First-principles data

| Formula | Space group | System | Method | Result |
|---|---|---|---|---|
| Al1 Co1 Mn1 Ta1 | No. 216 | free carriers (electrons) | HSE06 + spin-orbit coupling | absolute Seebeck coefficient S(T = 300 K) at doping level N = 1e+18 cm⁻³ -622 μV/K; absolute Seebeck coefficient S(T = 300 K) at doping level N = 1e+19 cm⁻³ -425 μV/K; absolute Seebeck coefficient S(T = 300 K) at doping level N = 1e+20 cm⁻³ -240 μV/K; absolute Seebeck coefficient S(T = 300 K) at doping level N = 1e+21 cm⁻³ -121 μV/K |
| orthorhombic inverse perovskite Sr<sub>3</sub>SiO | - | free carriers (electrons) | HSE06 + spin-orbit coupling | absolute Seebeck coefficient S(T = 300 K) at doping level N = 1e+18 cm⁻³ -352 μV/K; absolute Seebeck coefficient S(T = 300 K) at doping level N = 1e+19 cm⁻³ -182 μV/K; absolute Seebeck coefficient S(T = 300 K) at doping level N = 1e+20 cm⁻³ -70 μV/K |
| Co2 Se4 Zn1 | No. 227 | p-type carriers | HSE06 + spin-orbit coupling | absolute Seebeck coefficient S(T = 300 K) at doping level N = 1e+18 cm⁻³ 524 μV/K; absolute Seebeck coefficient S(T = 300 K) at doping level N = 1e+19 cm⁻³ 327 μV/K; absolute Seebeck coefficient S(T = 300 K) at doping level N = 1e+20 cm⁻³ 144 μV/K; absolute Seebeck coefficient S(T = 300 K) at doping level N = 1e+21 cm⁻³ 32 μV/K |
| MgSO4 | Pnma | holes | r²SCAN + spin-orbit coupling | absolute Seebeck coefficient S(T = 300 K) at doping level N = 1e+18 cm⁻³ 698 μV/K; absolute Seebeck coefficient S(T = 300 K) at doping level N = 1e+19 cm⁻³ 499 μV/K; absolute Seebeck coefficient S(T = 300 K) at doping level N = 1e+20 cm⁻³ 304 μV/K; absolute Seebeck coefficient S(T = 300 K) at doping level N = 1e+21 cm⁻³ 123 μV/K |